Calculated properties

DFT-HSE06 gives a regular O atom (as a self-trapping site) near the interface of amorphous HfO2 on amorphous SiO2 (4.6 Å into the amorphous HfO2 from interface 2, at a site bonded to 2 Hf) (remark: one site in one model; the glass itself may hold the carrier; the defect moves or rebonds away from this site; not converged with the cell's size; this method missed its lab check) a thermodynamic transition level ε(+3/0) relative to the valence band maximum of amorphous HfO2 of 0.89 eV, an E_C − E_t (+3/0, a-HfO2) of 4.66 eV, a thermodynamic transition level ε(+3/0) relative to the valence band maximum of amorphous SiO2 of 1.43 eV and an E_C − E_t (+3/0, a-SiO2) of 6.04 eV.